Simulation summary

DD-PBE0 on HSE06 geometries predicts that $\mathrm{Ag_{Si}}$ in 3C-SiC (F-43m) (3C polytype, charge -2, spin 1/2, about C3v symmetry, nucleus: Si with 4 C at 1.87 to 1.89 Å, 4.6 Å from the atom with the most spin, mean of 3 alike) (remark: the isotropic part lacks core polarization) has an isotropic ²⁹Si hyperfine coupling a of -2.77 MHz and an axial ²⁹Si hyperfine coupling b (A∥ = a + 2b) of -0.81 MHz. PBEsol on HSE06 geometries gives an interstitial vanadium atom adjacent to a substitutional Au dopant in Si (charge 0, spin 1, about C3v symmetry, nucleus: Si with 4 Si at 2.36 to 2.42 Å and 1 V at 2.74 Å, 2.74 Å from the atom with the most spin, mean of 3 alike) (remark: the isotropic part lacks core polarization) an isotropic ²⁹Si hyperfine coupling a of 1.65 MHz and an axial ²⁹Si hyperfine coupling b (A∥ = a + 2b) of -4.20 MHz.